{"compound": "yttrium titanium vanadium oxide (Y2TiVO6)", "space_group": "P2_1/c, monoclinic", "system": "(001) facet, terminated by a half layer of Y2O2 over 2 O, TiV, 2 O, Y2O2 and 2 O", "method": "r2SCAN+U", "surface energy [J/m²]": 2.20}
{"compound": "lanthanum indium fluoride (LaInF6)", "space_group": "Fm-3m, cubic", "system": "(210) facet, terminated by F over F, F, LaInF2 and F", "method": "r2SCAN meta-GGA", "surface energy [J/m²]": 0.68}
{"compound": "yttrium iron boride (YFe2B2)", "space_group": "I4/mmm, tetragonal", "system": "(101) facet, terminated by B over Fe", "method": "r2SCAN meta-GGA", "surface energy [J/m²]": 2.40}
{"compound": "Pt-In compound Pt3In7", "space_group": "Im-3m, cubic", "system": "(110) facet, terminated by a half layer of In over Pt", "method": "r2SCAN meta-GGA", "surface energy [J/m²]": 0.96}